{"formula": "LaRhGa₅", "sg": "#123", "xc": "DFT-r2SCAN", "n(Ga 4s) per atom summed over filled states": 1.1, "normalized first moment of the occupied Ga 4s projected density of states about E_F [eV]": -6.23, "n(Ga 4p) per atom summed over filled states": 1.9, "normalized first moment of the occupied Ga 4p projected density of states about E_F [eV]": -3.31}
{"formula": "LaCeNi₂Ge₄", "sg": "#38", "xc": "DFT-r2SCAN", "n(Ce 4f) per atom summed over filled states": 1.1, "normalized first moment of the occupied Ce 4f projected density of states about E_F [eV]": -0.42, "n(Ni 3d) per atom summed over filled states": 8.9, "normalized first moment of the occupied Ni 3d projected density of states about E_F [eV]": -2.21, "n(Ge 4s) per atom summed over filled states": 1.4, "normalized first moment of the occupied Ge 4s projected density of states about E_F [eV]": -8.85}
{"formula": "MnScInS3", "sg": "Pnma", "xc": "DFT-r2SCAN", "n(S 3p) per atom summed over filled states": 4.8, "sulfur 3p band centre (filled states only, valence band top at zero) [eV]": -3.31}
{"formula": "Ca4ScTa3N8", "sg": "R-3m", "xc": "DFT-r2SCAN", "n(Sc 3d) per atom summed over filled states": 1.4, "normalized first moment of the occupied Sc 3d projected density of states about E_F [eV]": -4.18, "n(Ta 5d) per atom summed over filled states": 2.9, "normalized first moment of the occupied Ta 5d projected density of states about E_F [eV]": -4.94, "n(N 2p) per atom summed over filled states": 4.4, "normalized first moment of the occupied N 2p projected density of states about E_F [eV]": -4.35}
{"formula": "CoPdP2O7", "sg": "C2", "xc": "r2SCAN+U", "n(Co 3d) per atom summed over filled states": 7.1, "cobalt 3d band centre (filled states only, valence band top at zero) [eV]": -2.89, "n(Pd 4d) per atom summed over filled states": 8.6, "palladium 4d band centre (filled states only, valence band top at zero) [eV]": -1.35, "n(P 3p) per atom summed over filled states": 1.1, "phosphorus 3p band centre (filled states only, valence band top at zero) [eV]": -6.79}
{"formula": "Sr₂Pd₃Ga₄Ge", "sg": "#115", "xc": "DFT-r2SCAN", "n(Pd 4d) per atom summed over filled states": 9.4, "normalized first moment of the occupied Pd 4d projected density of states about E_F [eV]": -3.34, "n(Ga 4s) per atom summed over filled states": 1.3, "normalized first moment of the occupied Ga 4s projected density of states about E_F [eV]": -6.32, "n(Ga 4p) per atom summed over filled states": 2.2, "normalized first moment of the occupied Ga 4p projected density of states about E_F [eV]": -2.86}
{"formula": "TbNi5Ge3", "sg": "Pnma", "xc": "DFT-r2SCAN", "n(Tb 5d) per atom summed over filled states": 2.4, "normalized first moment of the occupied Tb 5d projected density of states about E_F [eV]": -3.11, "n(Ni 3d) per atom summed over filled states": 8.9, "normalized first moment of the occupied Ni 3d projected density of states about E_F [eV]": -2.11, "n(Ge 4s) per atom summed over filled states": 1.4, "normalized first moment of the occupied Ge 4s projected density of states about E_F [eV]": -9.61}
{"formula": "B2 VFe", "xc": "DFT-r2SCAN", "n(V 3d) per atom summed over filled states": 3.9, "normalized first moment of the occupied V 3d projected density of states about E_F [eV]": -2.40, "n(Fe 3d) per atom summed over filled states": 6.7, "normalized first moment of the occupied Fe 3d projected density of states about E_F [eV]": -3.09}
{"formula": "La₃Ni₄Al₄", "sg": "#217", "xc": "DFT-r2SCAN", "n(Al 3p) per atom summed over filled states": 2.2, "normalized first moment of the occupied Al 3p projected density of states about E_F [eV]": -2.31}
{"formula": "Sc₃ZrIn", "sg": "#12", "xc": "DFT-r2SCAN", "n(Sc 3d) per atom summed over filled states": 1.8, "normalized first moment of the occupied Sc 3d projected density of states about E_F [eV]": -1.08, "n(Zr 4d) per atom summed over filled states": 3.2, "normalized first moment of the occupied Zr 4d projected density of states about E_F [eV]": -1.09, "n(In 5s) per atom summed over filled states": 1.3, "normalized first moment of the occupied In 5s projected density of states about E_F [eV]": -5.75}
{"formula": "C₁₄H₆Br₄F₄I₂N₆", "sg": "#2", "xc": "r2SCAN+rVV10", "n(I 5p) per atom summed over filled states": 4.8, "iodine 5p band centre (filled states only, valence band top at zero) [eV]": -2.28, "n(Br 4p) per atom summed over filled states": 5.0, "bromine 4p band centre (filled states only, valence band top at zero) [eV]": -2.90, "n(F 2p) per atom summed over filled states": 5.2, "fluorine 2p band centre (filled states only, valence band top at zero) [eV]": -7.00}
{"formula": "Y3Pd2Zn9", "sg": "Immm", "xc": "DFT-r2SCAN", "n(Y 4d) per atom summed over filled states": 2.6, "normalized first moment of the occupied Y 4d projected density of states about E_F [eV]": -2.20, "n(Pd 4d) per atom summed over filled states": 9.5, "normalized first moment of the occupied Pd 4d projected density of states about E_F [eV]": -3.23, "n(Zn 3d) per atom summed over filled states": 10, "normalized first moment of the occupied Zn 3d projected density of states about E_F [eV]": -7.45}
{"formula": "NdRh₂P₂", "sg": "#129", "xc": "DFT-r2SCAN", "n(Nd 5d) per atom summed over filled states": 2.3, "normalized first moment of the occupied Nd 5d projected density of states about E_F [eV]": -2.98, "n(Rh 4d) per atom summed over filled states": 8.3, "normalized first moment of the occupied Rh 4d projected density of states about E_F [eV]": -3.41, "n(P 3p) per atom summed over filled states": 3.5, "normalized first moment of the occupied P 3p projected density of states about E_F [eV]": -4.64}
{"formula": "ScRu₂Ga", "sg": "#123", "xc": "DFT-r2SCAN", "n(Ga 4p) per atom summed over filled states": 2.1, "normalized first moment of the occupied Ga 4p projected density of states about E_F [eV]": -3.31}
{"formula": "WMo3Se8", "sg": "P-6m2", "xc": "r2SCAN+rVV10", "n(W 5d) per atom summed over filled states": 5.0, "tungsten 5d band centre (filled states only, valence band top at zero) [eV]": -3.14, "n(Mo 4d) per atom summed over filled states": 5.2, "molybdenum 4d band centre (filled states only, valence band top at zero) [eV]": -3.04, "n(Se 4p) per atom summed over filled states": 4.2, "selenium 4p band centre (filled states only, valence band top at zero) [eV]": -3.60}
{"formula": "PbAs₂O₆", "sg": "#193", "xc": "DFT-r2SCAN", "n(As 4p) per atom summed over filled states": 1.2, "arsenic 4p band centre (filled states only, valence band top at zero) [eV]": -6.02, "n(O 2p) per atom summed over filled states": 4.9, "oxygen 2p band centre (filled states only, valence band top at zero) [eV]": -3.32}
{"formula": "C₁₂H₁₁N₅O₂S", "sg": "#2", "xc": "r2SCAN+rVV10", "n(C 2p) per atom summed over filled states": 2.6, "carbon 2p band centre (filled states only, valence band top at zero) [eV]": -5.58, "n(H 1s) per atom summed over filled states": 0.6, "hydrogen 1s band centre (filled states only, valence band top at zero) [eV]": -6.40, "n(O 2p) per atom summed over filled states": 4.0, "oxygen 2p band centre (filled states only, valence band top at zero) [eV]": -5.60}
{"formula": "LiPaBr6", "sg": "C2", "xc": "r2SCAN+rVV10", "n(Pa 6d) per atom summed over filled states": 2.6, "n(Pa 5f) per atom summed over filled states": 1.6, "protactinium 5f band centre (filled states only, valence band top at zero) [eV]": -1.06, "n(Br 4p) per atom summed over filled states": 5.2, "bromine 4p band centre (filled states only, valence band top at zero) [eV]": -1.42}
{"formula": "CeEr₃S₆", "sg": "#11", "xc": "DFT-r2SCAN", "n(Ce 5d) per atom summed over filled states": 1.7, "n(Ce 4f) per atom summed over filled states": 1.2, "cerium 4f band centre (filled states only, valence band top at zero) [eV]": -0.24, "n(Er 5d) per atom summed over filled states": 1.8, "n(S 3p) per atom summed over filled states": 4.7, "sulfur 3p band centre (filled states only, valence band top at zero) [eV]": -3.05}
{"formula": "K₂AgUCl₈", "sg": "#10", "xc": "r2SCAN+U", "n(K 3p) per atom summed over filled states": 6.0, "potassium 3p band centre (filled states only, valence band top at zero) [eV]": -12.42, "n(Ag 4d) per atom summed over filled states": 9.8, "silver 4d band centre (filled states only, valence band top at zero) [eV]": -1.53, "n(U 6d) per atom summed over filled states": 2.4, "n(U 5f) per atom summed over filled states": 2.6}
{"formula": "36H-SiC", "sg": "#156", "xc": "DFT-r2SCAN", "n(Si 3p) per atom summed over filled states": 2.0, "n(C 2p) per atom summed over filled states": 3.8, "carbon 2p band centre (filled states only, valence band top at zero) [eV]": -3.68}
{"formula": "CuMnNp₂O₈", "sg": "#2", "xc": "r2SCAN+U", "n(Cu 3d) per atom summed over filled states": 9.2, "copper 3d band centre (filled states only, valence band top at zero) [eV]": -2.23, "n(Mn 3d) per atom summed over filled states": 4.9, "manganese 3d band centre (filled states only, valence band top at zero) [eV]": -4.00, "n(Np 6d) per atom summed over filled states": 1.5, "neptunium 6d band centre (filled states only, valence band top at zero) [eV]": -4.20}
{"formula": "BaTa₃Se₆", "sg": "#193", "xc": "r2SCAN+rVV10", "n(Ba 5p) per atom summed over filled states": 6.0, "normalized first moment of the occupied Ba 5p projected density of states about E_F [eV]": -13.91, "n(Ta 5d) per atom summed over filled states": 4.0, "normalized first moment of the occupied Ta 5d projected density of states about E_F [eV]": -2.76, "n(Se 4p) per atom summed over filled states": 4.6, "normalized first moment of the occupied Se 4p projected density of states about E_F [eV]": -3.57}
{"formula": "AcBiSnO₆", "sg": "#163", "xc": "DFT-r2SCAN", "n(Ac 5f) per atom summed over filled states": 0.4, "actinium 5f band centre (filled states only, valence band top at zero) [eV]": -1.54, "n(Sn 5s) per atom summed over filled states": 0.6, "tin 5s band centre (filled states only, valence band top at zero) [eV]": -5.43, "n(Sn 5p) per atom summed over filled states": 0.9, "tin 5p band centre (filled states only, valence band top at zero) [eV]": -3.08}